At the harmonic transition-state theory on RPBE//rev-vdW-DF2 level, the reaction Me-amd* → CH3NC(CH2)NCH3* + H* on Si-terminated CoSi2(111) (Me-amd: N,N'-dimethylacetamidinate) shows a log10 of the forward rate constant in s⁻¹ at 200 °C of 1.4, a log10 of the forward rate constant in s⁻¹ at 300 °C of 3.2, a log10 of the forward rate constant in s⁻¹ at 400 °C of 4.6 and a log10 of the reverse reaction rate per site in s⁻¹ at unit coverages and 300 °C of 7.3.